{"compound": "LiLa2AuO2Te2", "space_group": "No. 115", "system": "neutral La_Au defect, 32-atom supercell", "method": "HSE06", "computed energy of the lowest unoccupied state relative to the highest occupied state [eV]": 0.768}
{"compound": "SiGeS4", "space_group": "No. 4", "method": "r2SCAN+D3(BJ)", "computed band gap [eV]": 2.87}
{"compound": "Sc3ZnO", "space_group": "No. 221", "system": "neutral Ar_i defect, 40-atom simulation cell, with respect to the elemental phases", "method": "PBEsol", "E_f [eV]": 5.94}
{"compound": "Bi2Te3-type In2Te3", "space_group": "R-3m", "system": "Cd substituting for In, 1 in 14", "method": "LDA", "electronic DOS in a window of about ±0.4 eV centered on the Fermi energy [states/eV per atom]": 0.413}
{"compound": "Ti6VRh5", "space_group": "C2/m", "method": "r2SCAN", "cell parameter a [angstrom]": 4.324, "b-axis length [angstrom]": 12.96, "c [angstrom]": 6.261}
{"compound": "SnGe", "space_group": "No. 2", "system": "Sb_Sn defect (site 2 of 3), substitution level 1/12", "method": "r2SCAN", "electronic DOS in a window of about ±0.4 eV centered on the Fermi energy [states/eV per atom]": 0.168}
{"compound": "GaAl4N5", "space_group": "No. 87", "method": "HSE06+BSE", "refractive index at λ = 589 nm from the Bethe–Salpeter equation": 2.381}
{"compound": "Pt5Al", "space_group": "No. 189", "method": "PBEsol", "K0 [GPa]": 258}
{"compound": "β-magnesium molybdate", "system": "Zn_Mg defect (site 2 of 2), substitution level 1/4", "method": "r2SCAN", "substitutional energy [eV]": 3.23}
{"compound": "Sb4S2SeTe3", "space_group": "No. 8", "system": "sheet, 3L", "method": "GAM", "remark": "doubtful", "work function Φ [eV]": 5.88}
{"compound": "Sc4Au2AgGa", "space_group": "R-3m", "method": "PBEsol", "computed band gap [eV]": 0.00}
{"compound": "Sr4SbBr5", "space_group": "No. 12", "system": "(010) surface plane, thickness t = 4.6 Å", "method": "r2SCAN", "VBM depth below vacuum [eV]": 4.28}
{"compound": "Rh2Ni3", "space_group": "R-3m", "system": "(10-11) surface, 8.9 Å film", "method": "HSE06", "electronic DOS in a window of about ±0.2 eV centered on the Fermi energy [states/eV per atom]": 0.369, "spin polarisation of the electronic states near the Fermi level [%]": -10.00, "largest local spin magnetic moment μ_spin [Bohr magnetons]": 1.252}
{"compound": "PtAg", "space_group": "No. 166", "system": "(10-11) surface plane, thickness t = 7.2 Å", "method": "HSE06", "computed band gap [eV]": 0.00}
{"compound": "TiMoCu", "space_group": "No. 129", "system": "Zr_Ti defect, substitution level 1/8", "method": "HSE06", "electronic DOS in a window of about ±0.4 eV centered on the Fermi energy [states/eV per atom]": 0.401}
{"compound": "Ag5Zn2Ga4", "space_group": "No. 12", "system": "(100) surface plane, thickness t = 9.2 Å", "method": "PBEsol", "work function Φ [eV]": 4.50}